Computed values

pristine In–O bond near the a-SiO2/a-InGaZnO4 interface (structural model 2), 0.4 Å into the amorphous SiO2 from interface 1, total charge 0, reaction: among the atoms of In-O + HCl, a step that breaks In-O, In-O and In-O and forms In-O, In-O, In-Cl and Zn-O
functional: HSE06
remark: one path at one site in one model; an end point may not be fully relaxed; may include a change elsewhere in the stack; the path dips below its end; not checked against measurements
energy of the final state relative to the initial state: 0.03 eV

aqueous cleavage of the Si-C bond of Si(OH)3-CH2OH (a cluster model of a low-k film, as made or after a plasma) by water, associative route in pure H₂O, 3 explicit waters in addition to the reactants
functional: ωB97M-V/SMD//B3LYP-D4
remark: this method missed its lab check; in ωB97M-V/SMD it lies below a neighboring minimum, so is no barrier from that side
G_rel of the 1st TS (Si–O formation with 2-fold H transfer, 25 °C, separated reactants as reference): 84.3 kJ/mol

IrSi in Pnma, free-standing 0.42 nm diameter [001] nanowire, 6 atoms per repeat, as Ir3Si3
functional: PBEsol on rescaled r²SCAN geometries
remark: this method missed its lab check on elements' work functions; partly reconstructed from the ideal cut; counted from a Fermi level inside its gap
work function Φ: 4.81 eV

Co at the (21-31) twin boundary in hcp Ru, one solute atom per 0.93 nm²
functional: PBEsol
remark: the same calculation in r2SCAN missed its lab check
solute segregation energy to the lowest-energy site from a substitutional site in bulk Ru (negative if bound): -0.50 eV

N/F-substituted SrTiO3 in the perovskite structure (1 O-site N and 1 O-site F per 4 f.u.), most stable configuration found, stress-free, Pm symmetry, pseudocubic setting (a ≤ b ≤ c)
functional: r²SCAN+rVV10
remark: not checked against measurements; functionals give different space groups; omits the quantum motion that keeps real SrTiO3 non-polar; includes local shifts around the defects
avg. Ti polar shift ∥ a: 0.037 Å
site-averaged Ti polar displacement δ_b: 0.000 Å
avg. Ti polar shift ∥ c: 0.050 Å

amorphous indium-gallium oxide (2:1 In:Ga), Ga atom (bonded to 4 O; 3.94 Å from the defect) at an O vacancy holding two H (charge +2; as one H on metal and a hydroxyl; the missing O was bonded to 3 In and 1 Ga; nearest metals In at 2.1 Å, Ga at 2.1 Å, In at 2.4 Å, In at 2.6 Å and In at 3.3 Å)
functional: HSE06 on r²SCAN geometries
remark: such values missed their lab check; a learned potential made the glass
⁷¹Ga quadrupole coupling constant (C_Q): 17.2 MHz

gas-phase DI channel e⁻ + ZrH3Cl → 2e⁻ + ZrH2Cl⁺ + H
functional: ωB97M-V//ωB97X-D3(BJ)
remark: not checked against measurements
thermodynamic energy threshold E_thr at 0 K: 10.53 eV

alpha-quartz silica in P3_221, nitrogen interstitial defect (N_i), charge 0, spin 1/2, about C1 symmetry, nucleus: N with 1 O at 1.31 Å and 2 Si at 1.74 Å, part of the defect, 1.31 Å from the atom with the most spin
functional: r²SCAN on HSE06 geometries
remark: in a test radical the isotropic part was over 25% off the all-electron value
¹⁴N isotropic hyperfine coupling constant: 19.0 MHz
nitrogen-14 anisotropic hyperfine parameter (A∥ − a)/2: 20.2 MHz

amorphous phase of In-Ga-Zn-O with 5:1:6 cation stoichiometry, H atom (of a hydroxyl; nearest O at 0.998 and 1.63 Å; its O has Zn at 2.15 Å (which has 5 O), Zn at 2.20 Å (5 O), In at 2.25 Å (5 O), In at 2.61 Å (6 O)) at interstitial H (charge -1; as a hydroxyl; nearest metals Zn at 2.3 Å, Zn at 2.3 Å, Zn at 2.5 Å, In at 2.6 Å and Ga at 2.7 Å)
functional: r2SCAN
remark: such values missed their lab check, which had only other elements; a learned potential made the glass; it may ionize in a larger cell; metals trap two of the electrons, and in HSE06 such forms are almost never as stable as charge +1; includes a lasting rearrangement of the glass
²H QCC (C_Q): 0.200 MHz
electric-field-gradient (EFG) asymmetry η: 0.08

a-InGaZnO4 model prepared by cooling at 270 K/ps, Ga atom (bonded to 4 O; 3.38 Å from the defect) at an O vacancy holding one H (charge +1; as H on metal; the missing O was bonded to 2 In and 1 Ga; nearest metals Ga at 1.9 Å, In at 2.3 Å, In at 2.6 Å, Zn at 2.8 Å and In at 3.1 Å)
functional: r2SCAN
remark: such values missed their lab check; a learned potential made the glass
⁷¹Ga quadrupole coupling constant (C_Q): 15.1 MHz
electric-field-gradient (EFG) asymmetry η: 0.77

isolated slab with 6 metal-atom layers built from bulk ferroelectric Pca21 ZrO2 in the (001) orientation, polar axis c, with 1 × (3 O replaced by 2 N) on each face per 27 Å² cell, faces named by its polarization as cut
functional: LDA on r²SCAN+rVV10 geometries
remark: not checked against measurements; the film left that phase as it relaxed, and what it became depends on the search
slab excess energy over the bulk crystal and isolated NH3 and H2O at 0 K, divided by the combined area of both faces: 4.885 J/m²
formation energy relative to bulk monoclinic P21/c and gas-phase NH3 and H2O at 0 K: 1396.6 meV per cation
vacuum level offset ΔE_vac (positive polar face minus negative polar face): 0.47 eV

gaseous GeMe2
functional: PBE0-D3(BJ)
remark: a structure keeps a stray imaginary mode
R(Ge-C), central atom-ligand: 1.991 Å
partial charge on the central Ge from IAO population analysis: 0.53 e
atoms-in-molecules (AIM) charge of the central Ge atom: 0.86 e

clean Si(100)-p(2×2) surface with asymmetric dimers, reacted N2H4 (split into 2 × NH2 (on Si)), at a coverage of 0.85/nm²
functional: r²SCAN on r²SCAN+rVV10 geometries
remark: other products may be lower
vacuum level with the adsorbate relative to that of the adsorbate-free surface: -0.57 eV

ZnO:Hf (P6₃mc) with [Hf] = 8.8×10²⁰ cm⁻³ (2.08% of Zn sites), periodically repeated neutral dopants, lattice constants fixed at the undoped r2SCAN values, no SOC
functional: TASK on r²SCAN geometries
remark: not checked against measurements
no. of mobile electrons per dopant atom: 2

an isolated pair of neutral Sb and Cs atoms, lowest electronic state found, relative to the separate atoms
functional: scalar-relativistic Hartree-Fock
remark: not checked against measurements
E_int at R = 2.4 Å: 3.715 eV
E_int at R = 2.6 Å: 2.189 eV
E_int at R = 2.8 Å: 1.006 eV
E_int at R = 3 Å: 0.344 eV

slab model of the monoclinic HfO2 (111) surface (P21/c, free-standing, 8 cation layers), unpassivated
functional: r²SCAN+rVV10
remark: the same calculation in HSE06 missed its lab check; the k-mesh can miss a band edge
IE from the bulk valence band edge (two-face mean): 7.39 eV

the aqueous cleavage of the Si-N bond of SiH2(NH2)-NHSiH3 (a cluster model of hydrogen-rich nitride or polysilazane) by water, 3 further explicit waters, in pure water, associative path
functional: DLPNO-CCSD(T)/CBS//B3LYP-D4 plus ωB97M-V/SMD solvation
remark: this method missed its lab check; ωB97M-V's Si-N barriers are far below those from measured etch rates
largest free energy barrier at 25 °C measured from the reactants or any preceding minimum: 89.8 kJ/mol
log10 of the Eyring rate constant per bond (s⁻¹) in pure water at 25 °C: -2.9

dissociation of C3H6NO2S⁻ into H⁺ and C3H5NO2S²⁻ in water, ligand, in any protonation state: L-cysteinate
functional: ωB97M-V/SMD//B3LYP-D4 with 12 explicit outer waters plus a DLPNO-CCSD(T) correction found without them
remark: the method's mean absolute error on like measurements is 1.0 log units
acid ionization constant (pK_a) at 25 °C: 10.9

arsenic triselenide (As2Se3) in C2/m, silicon interstitial defect (Si_i)
functional: r²SCAN+rVV10
distance between Si and its nearest neighbor Se in the +4 charge state: 2.27 Å
distance between Si and its nearest neighbor Se in the +2 charge state: 2.22 Å
distance between Si and its nearest neighbor Se in the +1 charge state: 2.24 Å
distance between Si and its nearest neighbor Se in the 0 charge state: 2.25 Å

GaAs in F-43m, Sb on As's site at the extrinsic stacking fault on (111), charge 0
functional: r²SCAN (VASP)
antimony Bader net charge at the nearest site to the fault plane: -0.4 e
distance from Sb on the site closest to the fault plane to its nearest Ga neighbor: 2.589 Å
Sb off-site displacement (site nearest the fault plane): 0.00 Å
antimony Bader net charge away from the fault (bulk-like site): -0.4 e
shortest nearest-neighbour distance d(Sb–Ga) at a site remote from the fault: 2.588 Å
Sb off-site displacement (far from the fault plane): 0.00 Å

rutile-type TiO2 with 1 La and 1 Ta substituted on the Ti sublattice per 16-formula-unit cell, lowest-energy arrangement identified, unstressed, P1, a ≤ b in the ideal rutile setting, single-domain constant-strain response at 0 K
functional: PBEsol
remark: the same calculation in r2SCAN+rVV10 missed its lab check; the rutile cell is partly reconstructed; the rutile cell can't hold a distortion that may lower it; the cell is polar, so this may be a frozen ferroelectric's response; undoped rutile TiO2 comes out much too soft
isotropic average of the static dielectric tensor: 144
total (electronic + ionic) dielectric constant along a: 113
static permittivity ε_b: 120
static relative permittivity along the c axis: 198

GeCl4 adsorbed on bare RuAl(110), coverage 1.00 per nm², reacted: split into GeCl (on Ru) and 3 × Cl (on Al and Ru), 3 Ge-Cl bonds opened
functional: vdW-DF2
remark: the same calculation in r2SCAN+rVV10 missed its lab check
reactive adsorption energy E_ads vs. gas-phase adsorbate (more negative = stronger binding): -3.48 eV

MoSi2 film grown by thermal ALD from sequential Mo(C6H6)2 and SiH2I2 exposures, in that order, on Si-terminated tetragonal-phase MoSi2(112), doses: 10 Pa for 2 s then 100 Pa for 10 s, with 5 s purges
functional: a mean-field microkinetic model on r²SCAN+rVV10//rev-vdW-DF2 (worse than guessing on published processes)
remark: this model missed its lab check; the model has no sink for the precursor's carbon, so any that stays limits growth; some by-products' volatility is assumed; saturation is unsure, as dense layers rebuild the surface; self-limited growth, with solid SiC favoured
net growth per cycle (GPC) of Mo at 400 °C: 0.63 atoms/nm²
net growth per cycle (GPC) of Si at 400 °C: 1.3 atoms/nm²

the gas-phase reaction ScCl2(SH) → ScCl2 + SH
functional: a collision-limit estimate on PBE0-D3(BJ)
remark: not checked against measurements
upper bound on log10(k∞/s⁻¹) at 200 °C: -24.4
upper bound on log10(k∞/s⁻¹) at 300 °C: -17.1
upper bound on log10(k∞/s⁻¹) at 400 °C: -12.0